Simulation summary

Formula, Symmetry, Theory, Result
CaPS4, P-1, r2SCAN+rVV10 shifted to the HSE06 gap, "refractive index (589 nm, 44° from c) 2.16; refractive index (589 nm, 48° from c) 2.24; n (λ = 589 nm, E at 49° to b) 2.37"
UAg3Sr2S6, C2/m, r2SCAN shifted to the HSE06 gap, "n (λ = 589 nm, E at 4° to b) 2.87; refractive index nearly perpendicular to (100) at a wavelength of 589 nm 2.98; refractive index (589 nm, 5° from c) 3.37"
AuRbCsP, P21/m, r2SCAN+rVV10 shifted to the HSE06 gap, "refractive index (589 nm, 31° from c) 2.48; refractive index n at 49° from [100] (λ = 589 nm) 3.32; refractive index at 589 nm for light polarized along b 3.62"
PuCo2CsBr8, R-3, r2SCAN+U+rVV10 shifted to the HSE06 gap, refractive index perpendicular to the c axis at 589 nm 1.83; refractive index nc at 589 nm 1.86